Computed values

1. VScO4 (Cmcm): r²SCAN (remark: doubtful) harmonic mean of the directional hole effective masses 2.094 m₀
2. CoMn2CrTa2 (C2/m): WC (remark: doubtful: it includes the strain energy of another functional's geometry) ΔH_mix relative to Ta2CrMn3 (R-3m) and Ta2CrCo3 (R-3m) -6.003 meV/atom
3. RhZrLiGe (F-43m): WC lowest ω_opt(Γ) (< 0 if imaginary) 175.4 cm-1
4. ordered Sn0.375Ge0.625 (P-43m): r²SCAN lowest ω_opt(Γ) (< 0 if imaginary) 58.44 cm-1
5. Pt2Ti3Si (P4/mmm): GGA-PBEsol average volume per atom 14.6 A^3/atom
6. AlCu2Mo (P4mm): HSE theoretical E_gap 0.00 eV
7. NdCsS2 (P63/mmc): PBEsol+SOC magnetic moment 0.74 Bohr magnetons per atom
8. AlZn2Ti3 (Cmmm): r²SCAN density of electronic states g(E) within roughly 0.2 eV on either side of the Fermi level 0.920 states/eV per atom
9. ordered In2Sb0.5P0.5Bi (I-4): GGA-PBEsol E_f -0.02 eV per atom
10. Cu4PtRuMg2 (I4/mmm): GGA-PBEsol incompressibility 148 GPa
11. PbAlBHfSe6 (R3): HSE electron effective mass 0.37 m₀
12. AgInGa4Te2S2Se4 (P2): HSE average volume per atom 26.8 A^3/atom